Formula	Space group	Method	Result
Mg$_{2}$CdZnS$_{2}$O$_{2}$	Pm	r2SCAN	mean interatomic distance between sulfur and its 4 nearest neighbouring atoms 2.428 Å
Cd$_{6}$TeS$_{3}$Se$_{2}$	Cm	r2SCAN	mean interatomic distance between sulfur and its 4 nearest neighbouring atoms 2.567 Å; mean interatomic distance between tellurium and its 4 nearest neighbouring atoms 2.790 Å
Hg4Cd4Se4TeS3	Imm2	PBE	mean interatomic distance between sulfur and its 4 nearest neighbouring atoms 2.618 Å
Ag$_{2}$Ga$_{2}$Se$_{3}$S	C2	PBEsol	mean interatomic distance between sulfur and its 4 nearest neighbouring atoms 2.389 Å; mean interatomic distance between selenium and its 4 nearest neighbouring atoms 2.519 Å
Cd$_{4}$ZnSe$_{4}$S	Cm	PBEsol	mean interatomic distance between sulfur and its 4 nearest neighbouring atoms 2.463 Å; mean interatomic distance between selenium and its 4 nearest neighbouring atoms 2.598 Å